Simulation summary

Formula	Symmetry	Case	Theory	Ionization potential [eV]
CsMoTcO7	Pmn21	(010) surface plane	r2SCAN+U+rVV10	7.0
Zn(IO3)2	Pa-3	(100) surface	r2SCAN	6.6
BaMnO2	P3121	(01-12) surface plane	r2SCAN+U	3.5
InCl	Pm-3m	(100) surface	r2SCAN+rVV10	5.0
beta-HfB2O5	-	(11-1) surface plane	PBEsol	6.9
Au3NbTe4	P-43m	(100) surface	r2SCAN+rVV10	4.5
Lu2GeO5	C2/c	(10-1) surface plane	r2SCAN	7.3
K2(NO2)(NO3)	P21/m	(101) surface plane	r2SCAN	5.2
Zr3Ge2O10	I41/a	(001) surface plane	r2SCAN	7.8
LuCuZn2O4	P-3m1	(10-10) surface plane	r2SCAN	4.6
tetragonal yttrium oxyfluoride	-	(101) surface plane	r2SCAN	6.3
Ba3SbBO3	P63/mmc	(11-28) surface plane	r2SCAN	2.8